Computed values

## Rb₂SnF₄ in Pnma, (0 1 0) surface
DD-RSH-CAM, as a correction to r2SCAN results
ionisation potential of the most stable crystal face calculated with DD-RSH-CAM: 5.29 eV
EA (DD-RSH-CAM): 1.04 eV

## RaSr2(O2)3 in C2/m
derived from HSE06, and from the study of self-trapping (r2SCAN, with the carrier's self-interaction removed), with any spin-orbit correction results
theoretical bandgap with any SOC correction, minus the depth of the hole polaron level: 1.65 eV

## Sr2MnSn2O8 in C2/m
r2SCAN+U results
volume per atom: 14 Å^3/atom

## Sm₄(HO₂)(SeO₃)₄(OH)₃·4H₂O in P1
r2SCAN+rVV10 results
mass density: 4.67 g/cc
formation energy ΔEcp relative to the most competing phases: 47 meV atom⁻¹

## SrLaAlVO₆ in I-4
r2SCAN+U results
volume per atom: 11 Å^3/atom

## ZrWC₂ in P6₃/mmc
r2SCAN meta-GGA results
magnetic moment: 0.0 μB/atom

## Zn₆As₃Br₂Cl in Pbam
HSE06 hybrid DFT results
theoretical smallest direct gap: 2.47 eV
theoretical electronic band gap Eg with SOC included: 2.46 eV

## Ni₈Zn₃In₃Sn₁₀ in R3m
r2SCAN meta-GGA results
mass density: 8.15 g/cc
formation energy ΔEcp relative to the most competing phases: 16 meV atom⁻¹
cohesion energy: 3.56 eV per atom
density of states at the Fermi level: 0.36 per eV per atom

## Cs₄Na₂Gd₂H₃F₉ in Pm-3m
r2SCAN+U, at the ground state's structure results
estimated depth of the Ce³⁺ 5d level below the conduction band edge: 1.11 eV

## TaVO5 in P21/c
r2SCAN+U+rVV10 results
theoretical bandgap energy: 2.8 eV

## copper silver sulfide in Cmcm
r2SCAN meta-GGA results
magnetic moment: 0.0 μB/atom

## Mg6PdTe35O78 in P1
HSE06 hybrid DFT results
theoretical bandgap energy: 1.3 eV

## InSn₂I₅ in Cmcm
r2SCAN meta-GGA results
magnetic moment: 0.0 μB/atom

## Ba₇Ca(O₂)₈ in I-42m
HSE06 hybrid DFT results
theoretical bandgap energy: 4.1 eV

## ZnBe₃Se₄ in P-43m
HSE06 hybrid DFT results
volume per atom: 19 Å^3/atom

## Zr₂TiSi in P4₂/n
r2SCAN meta-GGA results
ΔEf: -0.5 eV per atom